Simulation summary

Cs2TlRuI6 (space group R-3) was studied in r²SCAN+rVV10, where its EFG Vzz (Cs) equals 0.50 ×10²¹ V/m², its EFG asymmetry parameter η at the Cs site equals 0.35, its modulus of the cesium nuclear quadrupole coupling e²Qq/h equals 0.042 MHz, its frequency of the uppermost Cs NQR line equals 0.009 MHz, its EFG Vzz (Tl) equals 0.70 ×10²¹ V/m² and its EFG asymmetry parameter η at the Tl site equals 0.20. Within r2SCAN, the 119Sn Mössbauer effect in Sn₂Pt₂NbLa (space group Pmn2₁) is found to have an average isomer shift relative to CaSnO₃ or SnO₂ of 1.68 mm/s. Within r2SCAN, SnCo (space group Pnma) is found to have a band-gap shift per unit pressure of -19.4 meV/GPa, a calculated dE_g/d ln V of 1.79 eV, a calculated volume deformation potential of the minimum direct band gap of 1.67 eV, a relative change in magnetic moment per unit volumetric strain, (dM/M)/(dV/V) of 1.72 and a bulk modulus of elasticity of 92.4 GPa. TmRbS₂ (space group R-3m) was studied in HSE06 (remark: 4f levels left out), where its calculated direct gap Eg^dir equals 4.07 eV. CrMnYO₅ (space group P2₁/c) was studied in HSE06, where its calculated band gap equals 1.71 eV. Within r2SCAN, GaGd₄SbS₉ (space group Aea2) is found to have a Curie–Weiss θ of -9.5 K. Zn₃V₄Zr₂N₃ (space group C2/c) was studied in r2SCAN, where its shear modulus equals 119 GPa, its Young's modulus equals 293 GPa, its Poisson ratio (ν) equals 0.23, its ρ equals 6.91 g cm⁻³, its bulk modulus of elasticity equals 179 GPa and its universal elastic anisotropy index equals 0.03. Within r2SCAN, Y3NbN4 (space group Cmmm) is found to have a distance between the nearest niobium and nitrogen atoms of 2.24 Å and a distance between the nearest yttrium and nitrogen atoms of 2.37 Å.